DFT results

DFT-r2SCAN gives NaBiTi2O6 (BNT) (space group Imm2) (keeping the NaBiHf2O6 lattice) a mean NN distance of 1.953 Å and a mean Ti-site bond distance (CN = 6) of 2.050 Å.